Simulation summary

crystal & space group & system & method & remark & result \\
\hline
AlScDy$_{2}$TeSe$_{5}$ & Cm & - & r2SCAN+D4 & - & crystallographic density D$_{x}$ 6.45 g/cm³; energy relative to competing phases 60 meV atom⁻¹ \\
MgInGa2 & P4/mmm & (111) surface & r²SCAN & - & γ$_{surf}$ 0.45 J/m2 \\
MgTe$_{9}$ & C2 & - & r²SCAN & - & computed direct band gap 0.82 eV \\
La5Pd4S & Immm & spin-orbit: if heavy & r2SCAN with the coupling to phonons & - & Sommerfeld coefficient γ (r2SCAN, SOC-corrected where applicable) 33.69 mJ/(mol K²) \\
LiMoO3 & R3c & - & r2SCAN, from the optical spectrum & - & ħω_p (Drude) 4.59 eV \\
ScHS & I4$_{1}$md & - & HSE & - & computed direct band gap 2.85 eV \\
rhombohedral RbGeI$_{3}$ & - & - & r2SCAN+rVV10 & - & magnetic moment per atom 0.00 μB/atom \\
MgCs$_{4}$Sb$_{2}$ & R-3m & - & HSE & - & computed bandgap 1.16 eV \\
Bi$_{3}$SbS$_{6}$ & R-3m & - & HSE & - & computed direct band gap 0.98 eV \\
HgKRbGe & Ama2 & - & HSE & - & computed direct band gap 0.68 eV \\
ZrScLaBaO$_{6}$ & R3 & - & r²SCAN & without LO-TO splitting & top zone-centre optical mode 737 cm-1 \\
Cu$_{12}$Si$_{5}$O$_{16}$ & I23 & - & r2SCAN with independent particles and HSE06's gap & - & Abbe number 21.3; polarization-dependent absorption edge shift 0.00 eV; IPA optical dielectric constant 2.97; photovoltaic efficiency limit for an absorber thickness of 500 nm 0.2 %; absorption coefficient at 589 nm 0.00 per μm \\
GaZn$_{4}$Cu$_{3}$Ni$_{2}$ & P4/mmm & - & r²SCAN & - & magnetic moment per atom 0.00 μB/atom \\
Ta$_{7}$Cu$_{3}$O$_{19}$ & C2 & - & r2SCAN+U & - & magnetic moment per atom 0.00 μB/atom \\
SnAuPtMg$_{2}$Sb & R3m & - & r2SCAN+rVV10 & - & K$_{0}$ 94 GPa \\
Cd$_{4}$SbP$_{3}$ & Pc & (010) facet & r²SCAN & - & γ$_{surf}$ 0.54 J/m2 \\
Al$_{2}$BeGeAs$_{4}$ & I-42m & - & r²SCAN & - & crystallographic density D$_{x}$ 4.22 g/cm³; energy relative to competing phases 25 meV atom⁻¹; cohesive energy of the solid 3.70 eV/atom \\
Bi$_{2}$O$_{2}$ICl & Pmma & - & r2SCAN+rVV10 & - & K$_{0}$ 31 GPa \\
HoNaF$_{4}$ & I4$_{1}$/a & - & r2SCAN0 & - & crystallographic density D$_{x}$ 5.78 g/cm³; energy relative to competing phases 22 meV atom⁻¹ \\
Na4NbO4 & P2/c & - & r²SCAN & - & K$_{0}$ 51 GPa \\
Lu$_{2}$Pb$_{2}$O$_{5}$ & P-4m2 & - & r²SCAN & - & rigidity modulus 28 GPa; elastic modulus (E) 68 GPa \\
Sn$_{4}$Pt$_{4}$HfLu$_{3}$ & P-62m & - & r²SCAN & - & crystallographic density D$_{x}$ 13.17 g/cm³; energy relative to competing phases 51 meV atom⁻¹; cohesive energy of the solid 5.66 eV/atom; DOS at the Fermi level 0.16 per eV per atom \\
Ir$_{2}$MgS$_{4}$ & Fd-3m & temperature: 800 & Boltzmann equation in the hybrid HSE06 & - & direction-averaged lattice thermal conductivity κ$_{lat}$ at 800 K from the HSE06 phonon BTE 10.66 W/(m·K); phonon thermal conductivity κ$_{ph}$ in the direction where it is lowest, from the Boltzmann equation with HSE06 at 800 K 10.66 W/(m·K); lattice thermal conductivity anisotropy ratio κ$_{max}$/κ$_{min}$ at 800 K (BTE, HSE06) 1.00; mean relative phonon linewidth at 800 K (BTE, HSE06) 1.26 %; off-diagonal share of the lattice thermal conductivity at 800 K in an HSE06 BTE calculation 2.23 % \\
Hf$_{4}$LiS$_{7}$ & R3m & - & r2SCAN+rVV10 & - & charge-current spin polarization P$_{j}$ (majority spin positive) 0.00 %; Fermi velocity (RMS average) 6.47 10⁵ m/s; ω$_{p}$,min over all directions 0.07 eV; electron mean free path–resistivity product λρ_0 27.5 10⁻¹⁶ Ω m²; (ρλ)_min (best transport axis) 18.3 10⁻¹⁶ Ω m²; a-axis plasma frequency 4.25 eV \\